DFT results

## hexagonal N8Nb5Ta3 (P-6m2), 19% unlike-species pairs, P-6m2 ordering
PBEsol results
computed energy band gap: 0.0 eV

## TaNbPd6 (P-6m2)
r2SCAN results
V/N: 15 Å3/atom

## HgGa4As4Se (R3m)
PET-MAD-S 1.6+D3(BJ) (machine-learned potential) results
Voigt–Reuss–Hill shear modulus: 34.92 GPa
VRH Young's modulus: 88.22 GPa
C11: 111.5 GPa
C12: 36.10 GPa
C13: 32.21 GPa
C33: 136.5 GPa

## tetragonal As4BeHgSi2 (I-4)
SCAN results
directionally averaged hole effective mass (harmonic mean): 0.183 m₀

## cubic LiMgPbPt (F-43m)
HSE06 results
C44: 55.15 GPa
isotropic Poisson ratio (VRH): 0.320
speed of sound (longitudinal, polycrystalline): 3.487 km/s
polycrystalline transverse sound velocity: 1.796 km/s
Debye temperature ΘD from the average sound velocity: 229.3 K

## NbWCu2Rh2 (Imm2)
HSE06 results
average DOS within approximately ±0.2 eV of the Fermi level: 0.739 states/eV per atom

## orthorhombic Pd2V (Immm), (010) in-plane biaxial strain of +2%
r2SCAN results
computed energy band gap: 0.0 eV

## tetragonal Li2MgSiTe4 (I-4)
PBEsol results
formation enthalpy: -0.6 eV atom⁻¹

## rhombohedral Cr3Ge2V3 (R32)
MS1 results
average DOS within approximately ±0.2 eV of the Fermi level: 0.496 states/eV per atom

## monoclinic Al2In3PSb4 (C2)
MACE-MPA-0+D3(BJ) (machine-learned potential) results
B0: 55 GPa

## orthorhombic CrTa11 (Cmmm), (001) in-plane biaxial strain of +1.6%
PBEsol results
V/N: 17 Å3/atom

## rhombohedral Al2Ga2N3P (R3m)
SG4 results
average DOS within approximately ±0.2 eV of the Fermi level: 0.099 states/eV per atom